Simulation summary

Task: estimate the rMS-RPBEl result for Mn6FeGaO2 (Fm-3m) (on the lattice of Mn6FeGaN2).
Answer: calculated electronic band gap 0.00 eV

Task: estimate the rev-vdW-DF2 result for Mo2O2ICl7 (P1) (at 2 GPa).
Answer: electron band mass 1.18 m_0

Task: estimate the PBEsol result for M-type LuTaO4 (C2/c) (+1% biaxial strain in the (001) plane) (remark: doubtful).
Answer: electron band mass 1.54 m_0

Task: estimate the MEAM (force field) result for intermetallic PtCu₃ (Pm3̄m) (-1.5% uniaxial strain along [110]).
Answer: volume per atom 12.7 Å³/atom

Q: What does PBEsol give for the rubidium indium arsenide RbInAs (C2/m)?
A: The length of lattice vector a is 11.30 Å, the length of lattice vector b is 4.377 Å, the c lattice constant is 8.001 Å, the calculated density is 4.693 g/cm^3, the average nearest-neighbour interatomic distance is 2.939 Å and the conventional unit-cell parameter β is 100.3 degrees.

Q: What does PBEsol give for the magnesium bismuth oxide MgBi₂O₆ (C2/m)?
A: The volume per atom is 13.8 Å³/atom.

Q: What does r²SCAN give for Ni2Ag2Cu3Al3 (Cm) (at 9 GPa)?
A: The maximum first-shell bond length around copper is 2.879 Å and the ΔV/V_0 is -5.890 %.

Task: estimate the revTPSS result for HfZrN2 (P-6m2) (started as P3m1).
Answer: electronic density of states near the Fermi level (within about 0.2 eV) 0.269 states/eV per atom and total energy with respect to the P6̄m2 structure 0.00 meV atom⁻¹

Task: estimate the PET-OMat-S (machine-learned potential) result for the titanium boride TiB₄ (Immm).
Answer: volume per atom 8.6 Å³/atom

Task: estimate the PBEsol result for V2PdAuS4 (P312) (+0.5% uniaxial strain along [0001]).
Answer: volume per atom 15.8 Å³/atom

Q: What does r²SCAN give for Pb4Sn2Se5Te (P3m1)?
A: The volume per atom is 29.7 Å³/atom.

Task: estimate the HSE06 result for K₂TeCl₄Br₂ (I4/mmm).
Answer: electron band mass 0.53 m_0